DFT results

According to r2SCAN+U, Y₂MnGe₄O₁₂ (space group Cmme, orthorhombic) has an energy above the convex hull of 6 meV/atom and a crystal density of 4.84 g cm⁻³.
At the r2SCAN level, Zr₅MoZn₄ (space group P4/mmm, tetragonal) shows a volume per atom of 18.5 Å3/atom.
At the r2SCAN level, Ta₃CoAl₂C (space group Fd3̄m, cubic) shows an average Bader charge of Ta of 0.98 e, an average Bader charge of Co of -2.90 e, an average Bader charge of Al of 1.03 e and an average Bader charge of C of -2.11 e.
At the r2SCAN+rVV10 level, Mn₂CrSe₆ (space group C2/m, monoclinic) shows a magnetic moment of 0.92 μ_B/atom.